Simulation summary

HfSSe (P3m1), -3.6% (0001) biaxial strain, out-of-plane dimension fixed
functional: MACE-MPA-0+D3(BJ) (machine-learned potential)
remark: without LO-TO splitting
highest Γ-point phonon frequency: 334 cm-1